Simulation summary

compound, space group, theory, remark, result
Pb2CdSnTe4, I4/mmm, MS-B86bl, doubtful: it includes the strain energy of another functional's geometry, total energy minus that of the P4mm configuration in which 29% of pairs are unlike -0.400 meV/atom
tetragonal TiAg, "P4/mmm, No. 123", PBEsol+DMFT, -, long-time d-shell moment in the paramagnet (maximum over sites) 0.445 μB; highest instantaneous on-site magnetic moment of the d electrons 1.738 μB; m*/m_band 1.399